Calculated properties

Q: What does optB86b-vdW on r²SCAN geometries give for Sn on Ni's site in Ni3Si (space group Pm-3m) (rich limits set by the pure elements or spontaneous vacancies, ignoring other compounds) (remark: not checked against measurements)?
A: The defect formation energy of dissolved Sn, Ni-rich chemical potentials, bulk Sn reference is 1.85 eV and the defect formation energy of dissolved Sn, Si-rich chemical potentials, bulk Sn reference is 1.24 eV.

Q: What does HSE06 on r²SCAN geometries give for amorphous MgAl2O4 with one added Ni atom (q = +2, midgap Fermi level, mean over the most stable site in each supercell) (remark: not checked against measurements; a learned potential made the glass)?
A: The solution energy relative to an isolated Ni atom is -2.67 eV.

Q: What does RPBE on r²SCAN geometries give for titanium replacing vanadium in hexagonal VN (space group P-6m2) (remark: not checked against measurements)?
A: The heat of solution of titanium (references: bulk Ti and bulk V) is -0.24 eV.

Q: What does r²SCAN give for lanthanum replacing iridium in orthorhombic IrSi (space group Pnma) (element-rich limits at μi = μi(pure element) or where a vacancy formation energy reaches zero, other compounds neglected) (remark: not checked against measurements)?
A: The defect formation energy of dissolved La, Ir-rich chemical potentials, bulk La reference is 2.84 eV and the defect formation energy of dissolved La, Si-rich chemical potentials, bulk La reference is 1.38 eV.

Q: What does rev-vdW-DF2 on r²SCAN+rVV10 geometries give for one H2 molecule in ZrSiO4 in non-crystalline form (lowest-energy site in one cell, centered 2.52 Å from the nearest atom of the pristine glass, shortest contact H–O 2.34 Å) (remark: not checked against measurements; a learned potential made the glass)?
A: The incorporation energy relative to the isolated gas species (negative if bound) is 0.00 eV.

Task: estimate the r²SCAN+rVV10 on r²SCAN geometries result for amorphous SiO2 with one added Ta atom (q = +3, midgap Fermi level, mean over the most stable site in each supercell) (remark: not checked against measurements; a learned potential made the glass).
Answer: E_sol (ref. bulk Ta) 6.32 eV and solution energy relative to an isolated Ta atom -1.99 eV

Q: What does optB86b-vdW on r²SCAN geometries give for an interstitial manganese atom in cubic ZrC (space group Fm-3m) (remark: not checked against measurements)?
A: The dissolution energy of Mn, referenced to bulk Mn is 5.77 eV.

Q: What does RPBE on r²SCAN geometries give for gallium replacing nitrogen in tetragonal TaTiN2 (space group I4_1/amd) (alloy with ordered site occupancies) (remark: not checked against measurements)?
A: The solution energy of Ga relative to bulk Ga and N2 is 6.16 eV.

Q: What does r²SCAN give for indium replacing carbon in cubic NbC (space group Fm-3m) (remark: not checked against measurements)?
A: The solution energy of In relative to bulk In and diamond is 7.06 eV.

Q: What does PBEsol on r²SCAN geometries give for silver replacing vanadium in hexagonal AlV2C (space group P6_3/mmc) (remark: not checked against measurements)?
A: The heat of solution of silver (references: bulk Ag and bulk V) is 3.55 eV.

Q: What does optB86b-vdW on r²SCAN geometries give for calcium replacing aluminum in cubic Al2Au (space group Fm-3m) (element-rich limits at μi = μi(pure element) or where a vacancy formation energy reaches zero, other compounds neglected) (remark: not checked against measurements; may not be converged with the cell's size)?
A: The defect formation energy of dissolved Ca, Au-rich chemical potentials, bulk Ca reference is -0.07 eV and the defect formation energy of dissolved Ca, Al-rich chemical potentials, bulk Ca reference is 0.59 eV.

Q: What does RPBE on r²SCAN geometries give for tin replacing niobium in hexagonal NbSi2 (space group P6_222) (element-rich limits at μi = μi(pure element) or where a vacancy formation energy reaches zero, other compounds neglected) (remark: not checked against measurements)?
A: The defect formation energy of dissolved Sn, Nb-rich chemical potentials, bulk Sn reference is 5.10 eV and the defect formation energy of dissolved Sn, Si-rich chemical potentials, bulk Sn reference is 3.52 eV.

Task: estimate the r²SCAN result for amorphous Al3O3N with one added Ni atom (defect charge 0, energetically preferred site of each cell, arithmetic mean over cells) (remark: not checked against measurements; a learned potential made the glass).
Answer: E_sol (ref. bulk Ni) 2.11 eV and solution energy relative to an isolated Ni atom -2.49 eV

Q: What does RPBE on r²SCAN geometries give for an interstitial titanium atom in hexagonal HfB2 (space group P6/mmm) (remark: not checked against measurements; may not be converged with the cell's size; it pushes an atom of B off its site)?
A: The dissolution energy of Ti, referenced to bulk Ti is 11.81 eV.

Q: What does r²SCAN+rVV10 on rescaled r²SCAN geometries give for boron trapped by the carbon vacancy in hexagonal WC (space group P-6m2) (B coordinated by 6 W and 2 C, vacancy formation energy included, B from B2H6 releasing H2, removed C referenced to elemental C) (remark: not checked against measurements)?
A: The dissolution energy neglecting zero-point vibrations is 0.85 eV and the ZPE-corrected solution energy (ZPE from r2SCAN) is 0.54 eV.

Q: What does r²SCAN on r²SCAN+rVV10 geometries give for one N2 molecule in Al3O3N in non-crystalline form (lowest-energy site in one cell, centered 2.11 Å from the nearest atom of the pristine glass, shortest contact N–Al 2.33 Å) (remark: not checked against measurements; a learned potential made the glass; for the intact gas, which may also react with the glass)?
A: The incorporation energy relative to the isolated gas species (negative if bound) is 2.61 eV.

Q: What does r²SCAN give for bismuth replacing titanium in cubic TiN (space group Fm-3m) (element-rich limits at μi = μi(pure element) or where a vacancy formation energy reaches zero, other compounds neglected) (remark: not checked against measurements)?
A: The defect formation energy of dissolved Bi, Ti-rich chemical potentials, bulk Bi reference is 9.05 eV and the defect formation energy of dissolved Bi, N-rich chemical potentials, bulk Bi reference is 6.84 eV.

Task: estimate the r²SCAN result for an additional Tl atom in porous low-k organosilicate (SiCOH) containing two CH3 groups for every three Si (q = +2, midgap Fermi level, mean over the most stable site in each supercell) (remark: not checked against measurements; the glass is a bond-switching model).
Answer: E_sol (ref. bulk Tl) 4.66 eV and solution energy relative to an isolated Tl atom 2.58 eV

Task: estimate the PBEsol on r²SCAN geometries result for rhodium replacing aluminum in hexagonal AlTa2C (space group P6_3/mmc) (remark: not checked against measurements).
Answer: heat of solution of rhodium (references: bulk Rh and bulk Al) 0.39 eV

Task: estimate the r²SCAN result for substitutional ruthenium in cubic Ag (space group Fm-3m) (remark: not checked against measurements).
Answer: dissolution energy of Ru, referenced to bulk Ru 1.90 eV

Task: estimate the PBEsol on r²SCAN geometries result for an interstitial antimony atom in trigonal V2N (space group P-31m) (remark: not checked against measurements).
Answer: dissolution energy of Sb, referenced to bulk Sb 7.13 eV

Q: What does optB86b-vdW on r²SCAN geometries give for titanium replacing silicon in cubic Mo3Si (space group Pm-3n) (remark: not checked against measurements)?
A: The heat of solution of titanium (references: bulk Ti and bulk Si) is 1.14 eV.

Q: What does RPBE on r²SCAN geometries give for platinum replacing boron in hexagonal ZrB2 (space group P6/mmm) (remark: not checked against measurements; may not be converged with the cell's size)?
A: The heat of solution of platinum (references: bulk Pt and bulk B) is 3.55 eV.

Q: What does RPBE on r²SCAN geometries give for Cd on N's site in HfN (space group Fm-3m) (rich limits set by the pure elements or spontaneous vacancies, ignoring other compounds) (remark: not checked against measurements)?
A: The defect formation energy of dissolved Cd, Hf-rich chemical potentials, bulk Cd reference is 7.04 eV and the defect formation energy of dissolved Cd, N-rich chemical potentials, bulk Cd reference is 7.81 eV.